Calculated properties

At the r²SCAN+rVV10 level, Pt2Te2SeS (space group P3m1) (remark: doubtful: it includes the strain energy of another functional's geometry) shows a formation energy of -0.41 eV/atom.
According to GGA-PBE, SrMgB8 (space group Pmn21) has a formation energy of -0.12 eV/atom.
According to SCAN, Ge2Ga2Te5 (space group P-3m1) (remark: doubtful: it includes the strain energy of another functional's geometry) has a formation energy of -0.10 eV/atom.
At the GGA-PBEsol level, NbRuSi (space group F-43m) shows a formation energy of -0.33 eV/atom.
According to GGA-PBEsol, ZnMgGa2Ge2 (space group P3m1) has a formation energy of 0.03 eV/atom.
According to GGA-PBEsol, Y2Cl3Br3 (space group Pm) has a formation energy of -2.20 eV/atom.
At the DFT-LDA level, AlB3N4 (space group Pmm2) (remark: doubtful: it includes the strain energy of another functional's geometry) shows a formation energy of -1.14 eV/atom.
At the GGA-PBE level, Ca2DyCoSb3 (space group Pnma) shows a formation energy of -0.71 eV/atom.